Computed values

We ran N12-SX on trigonal Ta4Nb5 intermetallic (space group P-3m1, trigonal) and found that its calculated energy band gap is 0.0 eV.
When orthorhombic RbKC2O2 (space group Cmcm, orthorhombic) ([010] axis strained uniaxially by -3%) is calculated with TASK, the calculated energy band gap is 5.1 eV.
When cubic LuAuPd4 intermetallic (space group F-43m, cubic) is calculated with HSE06, the calculated energy band gap is 0.0 eV.
We ran HSE06 on trigonal Cd3ZnS3Te (space group P3m1, trigonal) ([11-20] axis strained uniaxially by -2%) and found that its calculated energy band gap is 0.5 eV.
We ran DD-PBE0 on Ag2SiSe3 (space group Cc) (at 3 GPa) and found that its calculated energy band gap is 1.8 eV.
When orthorhombic ScLiAlSn intermetallic (space group Pmmm, orthorhombic) is calculated with OFR2, the calculated energy band gap is 0.0 eV.
When rhombohedral mercury tungsten fluoride (HgWF6) (space group R-3m, rhombohedral) is calculated with HSE06, the calculated energy band gap is 1.6 eV.
When C4H4As8 (space group P21/c) is calculated with r2SCAN+D3(BJ), the calculated energy band gap is 0.6 eV.
We ran AM05 on tetragonal vanadium ruthenium zinc silicide (V2Ru4ZnSi) (space group P4/nmm, tetragonal) (under biaxial strain of +4.5% in the (100) plane) and found that its calculated energy band gap is 0.0 eV.
We ran HSE06 on rhombohedral vanadium molybdenum silicide (V3Mo3Si2) (space group R32, rhombohedral) (+5.4% shear, axes [1-100] and [0001]) and found that its calculated energy band gap is 0.0 eV.
When Ni7Ge (space group P-6m2) (+1.2% biaxial strain in the (0001) plane) is calculated with PBEsol+DMFT, the calculated energy band gap is 0.0 eV.
When monoclinic As2Se3 (space group C2/m, monoclinic) is calculated with vdW-DF2, the calculated energy band gap is 0.6 eV. Experiment gives As2Se3 (amorphous) an optical gap of 1.77 eV.
We ran HSE06 on trigonal strontium iron selenide (SrFe2Se6) (space group P-31m, trigonal) and found that its calculated energy band gap is 0.0 eV.
We ran WC on CsICl6 (space group R-3) and found that its calculated energy band gap is 2.6 eV.
We ran LDA on orthorhombic hafnium selenide (HfSe3) (space group Cmcm, orthorhombic) and found that its calculated energy band gap is 0.2 eV. In experiments on HfSe3 (ZrSe3 type, P21/m), the optical gap is 1.02 eV (diffuse reflectance spectroscopy).
When tetragonal potassium cadmium titanium oxide (K2CdTiO4) (space group I-4, tetragonal) (+2.25% shear, axes [001] and [110]) is calculated with evGW0@PBEsol, the calculated energy band gap is 4.8 eV.